Computed values

r2SCAN meta-GGA run on amorphous InGaZnO₄ generated with a cooling rate of 270 K/ps, In atom (bonded to 5 O; to 6 O without the defect; 3.49 Å from the defect) at an O vacancy holding one H (charge +1; as H on metal; the missing O was bonded to 1 In and 3 Zn; nearest metals Zn at 1.9 Å, Zn at 2.3 Å, In at 2.6 Å, Zn at 2.9 Å and Ga at 3.2 Å) (remark: not checked against measurements; a learned potential made the glass; includes a lasting rearrangement of the glass; without the cell's charged background, about 0.2 eV higher per unit of positive charge; with the core hole its sign may differ) finished: In 1s XPS binding energy shift (initial-state approximation) referenced to the mean of all In sites in the defect-free film = -0.28 eV, In 1s binding energy shift in the initial-state approximation, relative to the same atom without the defect = -0.39 eV
r2SCAN meta-GGA run on non-crystalline In–Ga–Zn oxide with [In]:[Ga]:[Zn] = 4:1:1, In atom (bonded to 5 O; 3.45 Å from the defect) at an O vacancy (charge +2; the missing O was bonded to 3 In and 1 Zn; nearest metals Zn at 2.1 Å, In at 2.4 Å, In at 2.7 Å, In at 2.8 Å and Ga at 3.2 Å) (remark: not checked against measurements; a learned potential made the glass; includes a lasting rearrangement of the glass; without the cell's charged background, about 0.2 eV higher per unit of positive charge; with the core hole its sign may differ) finished: In 1s XPS binding energy shift (initial-state approximation) referenced to the mean of all In sites in the defect-free film = -0.06 eV, In 1s binding energy shift in the initial-state approximation, relative to the same atom without the defect = 0.08 eV
r2SCAN meta-GGA run on non-crystalline In–Ga–Zn oxide with [In]:[Ga]:[Zn] = 1:3:2, In atom (bonded to 5 O; to 6 O without the defect; 2.50 Å from the defect) at an O vacancy (charge +2; the missing O was bonded to 2 In and 1 Zn; nearest metals In at 2.2 Å, In at 2.5 Å, Zn at 2.7 Å, Ga at 3.4 Å and Ga at 3.5 Å) (remark: not checked against measurements; a learned potential made the glass; includes a lasting rearrangement of the glass; without the cell's charged background, about 0.2 eV higher per unit of positive charge; with the core hole its sign may differ) finished: In 1s XPS binding energy shift (initial-state approximation) referenced to the mean of all In sites in the defect-free film = 0.43 eV, In 1s binding energy shift in the initial-state approximation, relative to the same atom without the defect = 0.58 eV
r2SCAN meta-GGA run on amorphous In-Zn-O with In:Zn = 5:1, In atom (bonded to 5 O; to 6 O without the defect; 2.75 Å from the defect) at interstitial H (charge +1; as a hydroxyl; nearest metals Zn at 2.2 Å, In at 2.5 Å, In at 2.5 Å, Zn at 2.7 Å and In at 2.8 Å) (remark: not checked against measurements; a learned potential made the glass; without the cell's charged background, about 0.2 eV higher per unit of positive charge; with the core hole its sign may differ) finished: In 1s XPS binding energy shift (initial-state approximation) referenced to the mean of all In sites in the defect-free film = -0.11 eV, In 1s binding energy shift in the initial-state approximation, relative to the same atom without the defect = -0.03 eV
r2SCAN meta-GGA run on amorphous In-Ga-Zn oxide (In:Ga:Zn = 5:1:3), In atom (bonded to 6 O; 3.89 Å from the defect) at an O vacancy (charge +2; the missing O was bonded to 1 Ga and 2 Zn; nearest metals Zn at 2.4 Å, Zn at 2.5 Å, Ga at 2.7 Å, In at 2.9 Å and Ga at 3.4 Å) (remark: not checked against measurements; a learned potential made the glass; without the cell's charged background, about 0.2 eV higher per unit of positive charge; with the core hole its sign may differ) finished: In 1s XPS binding energy shift (initial-state approximation) referenced to the mean of all In sites in the defect-free film = -0.30 eV, In 1s binding energy shift in the initial-state approximation, relative to the same atom without the defect = 0.05 eV
r2SCAN meta-GGA run on non-crystalline In–Ga–Zn oxide with [In]:[Ga]:[Zn] = 10:1:1, In atom (bonded to 6 O; 3.79 Å from the defect) at interstitial H (charge -1; as a hydroxyl; nearest metals In at 2.6 Å, In at 2.7 Å, In at 2.7 Å, In at 2.8 Å and In at 2.9 Å) (remark: not checked against measurements; a learned potential made the glass; it may ionize in a larger cell; metals trap two of the electrons, and in HSE06 such forms are almost never as stable as charge +1; without the cell's charged background, about 0.2 eV higher per unit of positive charge; with the core hole its sign may differ) finished: In 1s XPS binding energy shift (initial-state approximation) referenced to the mean of all In sites in the defect-free film = 0.10 eV, In 1s binding energy shift in the initial-state approximation, relative to the same atom without the defect = 0.08 eV
r2SCAN meta-GGA run on non-crystalline In–Ga–Zn oxide with [In]:[Ga]:[Zn] = 2:1:1, In atom (bonded to 4 O; to 5 O without the defect; 2.70 Å from the defect) at an O vacancy (charge +2; the missing O was bonded to 2 In, 1 Ga and 1 Zn; nearest metals In at 2.1 Å, Zn at 2.4 Å, Ga at 2.4 Å, In at 2.7 Å and In at 3.5 Å) (remark: not checked against measurements; a learned potential made the glass; the structure isn't a minimum in HSE06; without the cell's charged background, about 0.2 eV higher per unit of positive charge; with the core hole its sign may differ) finished: In 1s XPS binding energy shift (initial-state approximation) referenced to the mean of all In sites in the defect-free film = 0.18 eV, In 1s binding energy shift in the initial-state approximation, relative to the same atom without the defect = 0.21 eV
r2SCAN meta-GGA run on amorphous In-Ga-O with In:Ga = 1:1, In atom (bonded to 6 O; to 5 O without the defect; 3.72 Å from the defect) at an O vacancy (charge +2; the missing O was bonded to 2 In and 1 Ga; nearest metals Ga at 2.5 Å, In at 2.5 Å, In at 2.6 Å, Ga at 2.7 Å and In at 3.4 Å) (remark: not checked against measurements; a learned potential made the glass; without the cell's charged background, about 0.2 eV higher per unit of positive charge; with the core hole its sign may differ) finished: In 1s XPS binding energy shift (initial-state approximation) referenced to the mean of all In sites in the defect-free film = 0.32 eV, In 1s binding energy shift in the initial-state approximation, relative to the same atom without the defect = -0.24 eV
r2SCAN meta-GGA run on amorphous In-Zn-O with In:Zn = 1:1, In atom (bonded to 5 O and 1 H; to 5 O without the defect; 1.88 Å from the defect) at interstitial H (charge -1; as H on metal; nearest metals Zn at 1.7 Å, In at 1.9 Å, Zn at 2.5 Å, Zn at 3.2 Å and In at 3.3 Å) (remark: not checked against measurements; a learned potential made the glass; usually not the lowest form at this charge; without the cell's charged background, about 0.2 eV higher per unit of positive charge; with the core hole its sign may differ) finished: In 1s XPS binding energy shift (initial-state approximation) referenced to the mean of all In sites in the defect-free film = -0.27 eV, In 1s binding energy shift in the initial-state approximation, relative to the same atom without the defect = -0.13 eV
r2SCAN meta-GGA run on amorphous In-Ga-O with In:Ga = 3:1, In atom (bonded to 6 O; 3.69 Å from the defect) at an O vacancy holding two H (charge +2; as one H on metal and a hydroxyl; the missing O was bonded to 3 In; nearest metals In at 1.8 Å, In at 2.2 Å, In at 2.3 Å, In at 3.7 Å and In at 3.7 Å) (remark: not checked against measurements; a learned potential made the glass; without the cell's charged background, about 0.2 eV higher per unit of positive charge; with the core hole its sign may differ) finished: In 1s XPS binding energy shift (initial-state approximation) referenced to the mean of all In sites in the defect-free film = 0.12 eV, In 1s binding energy shift in the initial-state approximation, relative to the same atom without the defect = 0.25 eV
r2SCAN meta-GGA run on amorphous In-Ga oxide (In:Ga = 1:2), In atom (bonded to 5 O; 3.88 Å from the defect) at an O vacancy holding one H (charge +1; as H on metal; the missing O was bonded to 4 Ga; nearest metals Ga at 1.8 Å, Ga at 2.0 Å, Ga at 2.2 Å, Ga at 2.2 Å and Ga at 3.3 Å) (remark: not checked against measurements; a learned potential made the glass; without the cell's charged background, about 0.2 eV higher per unit of positive charge; with the core hole its sign may differ) finished: In 1s XPS binding energy shift (initial-state approximation) referenced to the mean of all In sites in the defect-free film = -0.08 eV, In 1s binding energy shift in the initial-state approximation, relative to the same atom without the defect = -0.04 eV
r2SCAN meta-GGA run on non-crystalline In–Ga–Zn oxide with [In]:[Ga]:[Zn] = 1:1:2, In atom (bonded to 6 O; 3.88 Å from the defect) at interstitial H (charge -1; as a hydroxyl; nearest metals Zn at 2.3 Å, Zn at 2.5 Å, Zn at 2.6 Å, In at 2.9 Å and Zn at 2.9 Å) (remark: not checked against measurements; a learned potential made the glass; it may ionize in a larger cell; metals trap two of the electrons, and in HSE06 such forms are almost never as stable as charge +1; includes a lasting rearrangement of the glass; without the cell's charged background, about 0.2 eV higher per unit of positive charge; with the core hole its sign may differ) finished: In 1s XPS binding energy shift (initial-state approximation) referenced to the mean of all In sites in the defect-free film = 0.03 eV, In 1s binding energy shift in the initial-state approximation, relative to the same atom without the defect = 0.21 eV
r2SCAN meta-GGA run on In₂O₃ (amorphous), In atom (bonded to 5 O; 3.85 Å from the defect) at an O vacancy holding two H (charge +2; as one H on metal and a hydroxyl; the missing O was bonded to 4 In; nearest metals In at 2.0 Å, In at 2.3 Å, In at 2.4 Å, In at 3.0 Å and In at 3.7 Å) (remark: not checked against measurements; a learned potential made the glass; without the cell's charged background, about 0.2 eV higher per unit of positive charge; with the core hole its sign may differ) finished: In 1s XPS binding energy shift (initial-state approximation) referenced to the mean of all In sites in the defect-free film = -0.21 eV, In 1s binding energy shift in the initial-state approximation, relative to the same atom without the defect = -0.02 eV
r2SCAN meta-GGA run on non-crystalline In–Ga–Zn oxide with [In]:[Ga]:[Zn] = 3:1:2, In atom (bonded to 6 O; 2.75 Å from the defect) at interstitial H (charge +1; as a hydroxyl; nearest metals In at 2.4 Å, In at 2.6 Å, In at 2.8 Å, In at 2.9 Å and In at 3.4 Å) (remark: not checked against measurements; a learned potential made the glass; without the cell's charged background, about 0.2 eV higher per unit of positive charge; with the core hole its sign may differ) finished: In 1s XPS binding energy shift (initial-state approximation) referenced to the mean of all In sites in the defect-free film = 0.17 eV, In 1s binding energy shift in the initial-state approximation, relative to the same atom without the defect = -0.09 eV
r2SCAN meta-GGA run on amorphous In-Zn-O with In:Zn = 1:2, In atom (bonded to 6 O; 2.73 Å from the defect) at interstitial H (charge -1; as a hydroxyl; nearest metals Zn at 2.5 Å, Zn at 2.5 Å, Zn at 2.6 Å, Zn at 2.6 Å and In at 2.7 Å) (remark: not checked against measurements; a learned potential made the glass; it may ionize in a larger cell; metals trap two of the electrons, and in HSE06 such forms are almost never as stable as charge +1; without the cell's charged background, about 0.2 eV higher per unit of positive charge; with the core hole its sign may differ) finished: In 1s XPS binding energy shift (initial-state approximation) referenced to the mean of all In sites in the defect-free film = -0.30 eV, In 1s binding energy shift in the initial-state approximation, relative to the same atom without the defect = 0.08 eV
r2SCAN meta-GGA run on non-crystalline In–Ga–Zn oxide with [In]:[Ga]:[Zn] = 1:1:4, In atom (bonded to 5 O; 3.62 Å from the defect) at interstitial H (charge -1; as a hydroxyl; nearest metals Zn at 2.3 Å, In at 2.6 Å, Ga at 2.7 Å, In at 2.8 Å and Ga at 2.8 Å) (remark: not checked against measurements; a learned potential made the glass; it may ionize in a larger cell; metals trap two of the electrons, and in HSE06 such forms are almost never as stable as charge +1; without the cell's charged background, about 0.2 eV higher per unit of positive charge; with the core hole its sign may differ) finished: In 1s XPS binding energy shift (initial-state approximation) referenced to the mean of all In sites in the defect-free film = 0.37 eV, In 1s binding energy shift in the initial-state approximation, relative to the same atom without the defect = 0.07 eV